Y<sub>3</sub>CBi (space group Cmmm); r²SCAN; total magnetic moment per atom: 0.00 μ_B/atom
La<sub>3</sub>CSb (space group P4/mbm); r²SCAN; cell volume per atom: 27.9 Å^3/atom